Calculated properties

Ge3Se4 (space group C2/m), -0.8% biaxial strain in the (010) plane by MACE-MPA-0 (machine-learned potential) → volume 23.5 Å³ per atom
CaMnSb₂ (space group P4/nmm), (001) in-plane biaxial strain of -1.5% by SevenNet-l3i5 (machine-learned potential) → volume 24.8 Å³ per atom